## K$_2$ZnSe$_2$ in No. 72
r²SCAN+rVV10 results
bulk elastic modulus: 27 GPa

## AgMgGaTe$_3$ in No. 122
r2SCAN results
bulk elastic modulus: 42 GPa

## La$_3$RhSe$_2$ in No. 139
r2SCAN results
bulk elastic modulus: 65 GPa

## PbCu$_2$CdTe$_2$S$_2$ in No. 5
r²SCAN+rVV10 results
bulk elastic modulus: 57 GPa

## Zr$_4$AlC$_3$ in No. 194
r2SCAN results
bulk elastic modulus: 163 GPa

## ScNi in Pm-3m
r2SCAN results
bulk elastic modulus: 117 GPa

## BeRh$_2$O$_4$ in No. 62
r²SCAN+U results
bulk elastic modulus: 237 GPa

## K$_4$Au$_6$S$_5$ in No. 190
r²SCAN+rVV10 results
bulk elastic modulus: 27 GPa

## MgSeO$_3$ in No. 62
r2SCAN results
bulk elastic modulus: 94 GPa

## ScAsTe in No. 129
r²SCAN+rVV10 results
bulk elastic modulus: 76 GPa

## CdSn$_2$As$_2$ in No. 141
r²SCAN+rVV10 results
bulk elastic modulus: 53 GPa

## K$_2$Si$_4$O$_9$ in No. 2
r2SCAN results
bulk elastic modulus: 24 GPa

## ErSc(BO$_3$)$_2$ in No. 148
r2SCAN results
bulk elastic modulus: 167 GPa

## Gd$_2$Co$_2$Al in No. 71
r2SCAN results
bulk elastic modulus: 79 GPa

## Ca6ZrS8 in Fm-3m
r2SCAN results
bulk elastic modulus: 55 GPa

## Cs$_3$Cd$_7$ in No. 65
r2SCAN results
bulk elastic modulus: 18 GPa

## M-YTaO4 in C2/c
r2SCAN results
bulk elastic modulus: 163 GPa

## K$_6$Pb$_2$O$_5$ in No. 2
r2SCAN results
bulk elastic modulus: 26 GPa

## natisite-type Li$_2$TiGeO$_5$
r2SCAN results
bulk elastic modulus: 103 GPa

## L10 TiAl
PBEsol results
bulk elastic modulus: 121 GPa
experiment: TiAl (γ, P4/mmm): bulk modulus 111 GPa

## Hf$_2$Sn in No. 62
r2SCAN results
bulk elastic modulus: 121 GPa

## ordered Hf$_{0.25}$Ti$_{0.75}$N in No. 65
r2SCAN results
bulk elastic modulus: 285 GPa

## Sb$_3$Te$_2$ in No. 166
r²SCAN+rVV10 results
bulk elastic modulus: 44 GPa

## HfAu in No. 129
PBEsol results
bulk elastic modulus: 157 GPa

## Cs$_2$Ce$_2$Te$_5$ in No. 64
r²SCAN+rVV10 results
bulk elastic modulus: 29 GPa

## Ag$_2$HgSnTeSe$_3$ in No. 8
r2SCAN results
bulk elastic modulus: 44 GPa

## LaMg$_4$Ni in No. 189
r2SCAN results
bulk elastic modulus: 48 GPa

## Cs$_2$HfS$_3$ in No. 63
r²SCAN+rVV10 results
bulk elastic modulus: 28 GPa

## BaMn$_2$Sb$_2$ in No. 139
r2SCAN results
bulk elastic modulus: 40 GPa

## Sr$_2$Ga$_3$Sn in No. 191
r2SCAN results
bulk elastic modulus: 47 GPa

## KTl(CN)$_4$ in No. 88
r²SCAN+rVV10 results
bulk elastic modulus: 14 GPa

## Ni$_7$SbAs$_2$ in No. 139
r²SCAN+rVV10 results
bulk elastic modulus: 182 GPa